Calculated properties

amorphous Ga2O3 (a-Ga2O3), Ga atom (neighbours O at 1.90, 1.92, 1.93, 2.05 and 2.12 Å; nearest metal Ga at 2.90 Å; 3.71 Å from the defect) at an O vacancy (charge +1; the missing O was bonded to 3 Ga; nearest metals Ga at 1.7 Å, Ga at 2.0 Å, Ga at 2.3 Å, Ga at 3.3 Å and Ga at 3.3 Å) by LAK on r2SCAN geometries (remark: not checked against measurements; a learned potential made the glass; the isotropic part lacks core polarization; this form is never the stable one in HSE06) -> isotropic ⁶⁹Ga hyperfine coupling 77.0 MHz, principal ⁶⁹Ga hyperfine value (smallest in size) 75.0 MHz, principal ⁶⁹Ga hyperfine value (middle in size) 75.5 MHz, principal ⁶⁹Ga hyperfine value (largest in size) 80.5 MHz
the reaction Al(EtCp)I* → Al(EtCp)* + I* on Al/Ni-terminated NiAl(110) by optB88-vdW//rev-vdW-DF2 (remark: the same calculation in rev-vdW-DF2 missed its lab check; no saddle was found on the path) -> energy of the proposed path's top above the adsorbed reactant 0.00 eV
calcium-doped tetragonal ZrO2 (space group P42/nmc) with Ca on 6.25% of its cation sites and compensating vacancies on 3.12% of its O sites, stress-free, one quasi-random Zr30Ca2O62 cell by r2SCAN+rVV10 (remark: this method missed its lab check; the polar phase is strongly distorted) -> energy relative to the polar Pca21 phase -23.4 meV per formula unit
gas-phase oxidative addition CuCp + H2 → CuH2Cp by PBE0-D3(BJ)//ωB97X-D3(BJ) (remark: the same calculation in ωB97M-V missed its lab check on transition metals' reaction enthalpies; a species has a lower, rearranged form; a species is a high-lying triplet, not what would really form) -> reaction enthalpy at 298 K 190.4 kJ/mol
(2×1)-reconstructed Si0.5Ge0.5(100) with each dimer atom capped by a single H, C atom (in C7H7O; bonded to 2 H, O and C) of reacted benzaldehyde (turned into C7H7O (with H from the slab, on Si)), coverage 0.82 per nm² by r2SCAN+rVV10 (remark: one random arrangement of the alloy; other products may be lower) -> bond length C-H 1.10 Å, bond length C-O 1.42 Å, bond length C-C 1.50 Å, height above the adsorbate-free surface's top heavy atom 2.6 Å
a regular O atom near the interface of amorphous Al2O3 on amorphous In3GaZn2O8, 3.2 Å into the amorphous Al2O3 from interface 2, total charge +1, reaction: O-H → H on another O, sought towards the channel's middle by HISS + transition-state theory with a kT/h prefactor (remark: one path at one site in one model; the bonds that change differ from those named; not checked against measurements) -> log10 of the zero-point-corrected forward rate per second (at 125 °C) -1.8, log10 of the zero-point-corrected forward rate per second (at 400 °C) 4.4
gaseous PtHMe3, name: hydridotrimethylplatinum by CCSD(T)//ωB97X-D3(BJ) (remark: not checked against measurements) -> vertical ionization energy 8.41 eV, adiabatic ionization energy 7.84 eV, vertical electron affinity 0.48 eV, adiabatic electron affinity 1.54 eV, anion vertical detachment energy 2.41 eV
β-Si3N4 (P63/m), C on N's site next to interstitial O, charge 0, spin 1/2, on the N site with 3 Si at a mean 1.74 Å, about Cs symmetry, nucleus: Si with 4 N at 1.73 to 1.74 Å, 4.81 Å from the atom with the most spin, mean of 2 alike by r2SCAN on HSE06 geometries (remark: the isotropic part lacks core polarization) -> isotropic ²⁹Si hyperfine coupling a -5.73 MHz, axial ²⁹Si hyperfine coupling b (A∥ = a + 2b) -0.66 MHz